Simulation summary

Crystal, System, Theory, Remark, E_sol per Ca (rocksalt CaO → monoclinic ZrO₂) [eV per Ca]
polar o-phase (Pca21) ZrO₂ (001) film with 6 layers of metal ions and vacuum on both sides, "bulk polarization along c, 1×2 supercell (53 Å²) containing 1 Ca in place of Zr in the central layers and 1 O vacancy, with 2 OH⁻ bound to the positive termination and as many H⁺ to the negative", PBEsol on r2SCAN+rVV10 geometries, not checked against measurements; includes a rearrangement of a face, -0.173